First-principles data

* third transition state in the aqueous cleavage of the B-N bond of B(OH)2-NHBH2 (a cluster model of boron nitride) by acid hydrolysis with H3O⁺, 3 further explicit waters, etchant at 1 mol/L, associative path; at this point: B-N breaks and H transfer: B3LYP-D4/C-PCM boron–nitrogen separation along the bond to the leaving group 1.883 Å, unsigned wavenumber of the imaginary mode 207 cm-1
* the gas-phase dissociative electron attachment e⁻ + YCl3 → YCl2 + Cl⁻: r2SCAN-D4//ωB97X-D3(BJ) (remark: not checked against measurements) thermochemical onset at 0 K 1.75 eV
* non-crystalline In–Ga–Zn oxide with [In]:[Ga]:[Zn] = 2:1:2, O atom (bonded to 2 In and 1 Zn; 3.53 Å from the defect) at interstitial H (charge -1; as a hydroxyl; nearest metals Zn at 2.6 Å, In at 2.7 Å, In at 2.7 Å, In at 2.8 Å and Zn at 3.0 Å): LAK on r2SCAN geometries (remark: such values missed their lab check; a learned potential made the glass; metals trap two of the electrons, and in HSE06 such forms are almost never as stable as charge +1; includes a lasting rearrangement of the glass; the sign means little, as η is near 1) electric quadrupole coupling constant C_Q of the O-17 nucleus -4.67 MHz
* transition state of the gas-phase silylation Mo(CH2CHCH2)Cp(CO)2 + SiH4 → Mo(CH2CHCH2)(SiH3)(CO)2 + CpH, on the singlet potential energy surface: ωB97X-D3(BJ) imag. freq. (abs. value) 976 cm-1, d(Mo–H) of the additional bond between the reactants 1.82 Å, Mayer bond order of the additional Mo–H bond between the two reactants 0.40, total Hirshfeld charge of the reactant 1 fragment 0.13 e
* gaseous Al(EtCp)Me2, name: (ethylcyclopentadienyl)dimethylaluminium: r2SCAN-D4//ωB97X-D3(BJ) (remark: not checked against measurements) vertical IP 7.53 eV, ionization energy (adiabatic) 7.37 eV
* C (carbon) (Fd-3m), substitutional Cl (Cl(C)), charge state +2, 1 unpaired electron, free-carrier scattering neglected, defect concentration 1 × 10²⁰ cm⁻³: r2SCAN + T-matrix and Boltzmann transport (remark: this method missed its lab check on dopants that give free carriers; leaves out scattering by the defect's spin or reorientation) suppression of the phonon thermal conductivity at room temperature 77 %, defect contribution to the thermal resistivity at room temperature 1.4 m K/kW
* non-polar orthorhombic (Pbcn) HfO2 with La on 6.25% of the cation sites, Al on 6.25% of the cation sites and compensating vacancies on 3.12% of the O sites, stress-free, one quasi-random Hf28La2Al2O62 cell: DFT-r2SCAN (remark: not checked against measurements) theoretical electronic band gap (counting any defect levels) 4.61 eV
* Br-substituted bixbyite In2O3(111) (initially bare, 3.4 O nm⁻² replaced, 2 Br for each), surface area of 1.78 nm² per cell: HSE06//r2SCAN+rVV10 (remark: a rebuilt layer, which a real surface needn't reach) ΔV_vac relative to the unmodified surface, referenced to the bulk-like potential in the slab interior 1.18 eV
* ZnInGaO4 (IGZO) (R3m), Ag substitutional on In (Ag(In)): r2SCAN with HSE06 band edges (remark: less sure for a partly filled d or f shell; a charge may not be stable; the host's gap may be too narrow) double acceptor level (2-/-) above E_v 2.93 eV, double acceptor level (2-/-) below E_c 0.10 eV
* CH3NCCH2* → CH3NCCH* + H* on Ru(10-11): rev-vdW-DF2 (remark: not checked against measurements) reaction energy E_rxn, non-interacting separate adsorbates -0.29 eV
* Cp adsorbed on Al/Ni-terminated NiAl(110): optB88-vdW//rev-vdW-DF2 (remark: the same calculation in rev-vdW-DF2 missed its lab check) formation energy relative to CH4(g) and H2(g) 5.48 eV
* theta-CuAl2 (I4/mcm), Ru on Al's site: DFT-r2SCAN (remark: not checked against measurements) lowest principal value of the force dipole tensor (positive when it dilates the crystal) -9.3 eV, second-largest principal component of the elastic dipole tensor (positive if the defect expands the lattice) -1.6 eV, largest principal value of the elastic dipole tensor (positive for lattice expansion) -0.6 eV